DFT results

We ran HSE06 on ordered Cd0.5Zn0.5Te (space group Cm) and found that its highest zone-centre vibration of the computed cell is 172.2 cm⁻¹.

When GdCuMnGe2 (space group I-4m2) (-3.6% biaxial strain in the (100) plane) is calculated with SevenNet-l3i5 (machine-learned potential), the lowest optical phonon at the zone centre (negative if imaginary) is 80.42 cm⁻¹.

When NbPt3 (space group Pm-3m) (on the lattice of NbRh3) is calculated with r2SCAN, the lowest optical phonon at the zone centre (negative if imaginary) is 130.2 cm⁻¹.

We ran PET-OMAD-S+D3(BJ) (machine-learned potential) on NaLuTe2 (space group R-3m) and found that its elastic constant C44 is 22.66 GPa, its Poisson's ratio (Hill average) is 0.274, its longitudinal speed of sound in a polycrystal is 3.014 km/s, its transverse speed of sound in a polycrystal is 1.683 km/s and its elastic Debye temperature is 183.8 K.

When BaSrAgZn (space group R3m) is calculated with PBEsol, the bulk modulus is 19 GPa.

We ran r2SCAN on LaYO2 (space group R-3m) (at 1.5 GPa) and found that its lattice constant a is 3.830 Å, its lattice constant c is 19.44 Å, its density is 5.241 g/cm³, its mean distance to the nearest neighbour is 2.239 Å, its shortest distance from Y to its first shell of neighbours is 2.166 Å and its longest distance from Y to its first shell of neighbours is 2.166 Å.

When CaZn2SeO6 (space group R3) is calculated with PBEsol (remark: without LO-TO splitting), the top optical phonon is 698 cm-1.

When BaRhIrSn2 (space group I-4m2) is calculated with PBEsol, the bulk modulus is 78 GPa.

When TiWSi (space group P4/nmm) is calculated with optB88-vdW, the density of states within about 0.2 eV of the Fermi level is 0.698 states/eV per atom.

We ran SevenNet-l3i5 (machine-learned potential) on Sc4As3Se (space group Pm-3m) and found that its shear modulus (Hill average) is 39.06 GPa, its Young's modulus (Hill average) is 101.5 GPa, its elastic constant C11 is 140.3 GPa, its elastic constant C12 is 56.08 GPa, its elastic constant C44 is 37.15 GPa and its Poisson's ratio (Hill average) is 0.299.

When Ti2MoB2 (space group P4/mbm) is calculated with PBEsol, the lowest optical phonon at the zone centre (negative if imaginary) is 187.8 cm⁻¹, the resistivity from phonons at 300 K (in the basal plane) is 20.05 μΩ cm, the resistivity from phonons at 300 K (along c) is 7.425 μΩ cm, the electron-phonon coupling constant λ is 0.350 and the electrons' mean free path at 300 K is 8.256 nm.

When InAu2Bi (space group Pmmn) is calculated with r2SCAN, the volume is 24.0 Å³/atom.